First-principles data

| Crystal | Space group | System | expt. | Theory | Calculated band gap Eg [eV] |
|---|---|---|---|---|---|
| tetragonal Sc3Cu4 | I4/mmm | - | - | HSE03 | 0.0 |
| tetragonal RbMg4Sb3 | P4/mmm | +0.5% strain applied along the [001] axis | - | DFT (r2SCAN) | 1.2 |
| tetragonal PdPtSi2 | P4mm | +1% strain along [100], no Poisson relaxation | - | hybrid DFT (HSE06) | 0.0 |
| monoclinic CBr3F3Ge | C2/m | external pressure of 1 GPa | - | ωB97X | 9.7 |
| monoclinic C4H16Cl4FeN2 | P21/c | - | - | HSE06+D3(BJ) | 3.7 |
| trigonal Sn3S5Te | P3m1 | lattice fixed to that of Zr3S5Te | - | rev-vdW-DF2 | 0.0 |
| Y6IrO12 | R-3 | - | - | optPBE-vdW | 0.5 |
| tetragonal FeNi2Ga | P4/mmm | external pressure of 2.5 GPa | - | rVV10 | 0.0 |
| Fe5Ni6Ga | C2/m | - | - | HSE12s | 0.0 |
| Sc5Sb4S | Immm | -0.8% uniaxial strain along [010] | - | DFT-PBEsol | 0.0 |
| NbIrSi | Pnma | - | - | HSE12s | 0.0 |
| TiRuRhAl | F-43m | - | - | hybrid DFT (HSE06) | 0.6 |
| monoclinic SnTe | P21/m | - | SnTe (NaCl type, Fm-3m): band gap = 0.18 eV (300 K) | M06-SX | 0.7 |
| tetragonal RhCuAl2 | P4/mmm | - | - | hybrid DFT (HSE06) | 0.0 |
| orthorhombic TiMo2TaTe8 | Pmm2 | - | - | BEEF-vdW | 0.0 |
| In2Ga2Te3S3 | Cm | - | - | GW (G₀W₀@r²SCAN) | 1.2 |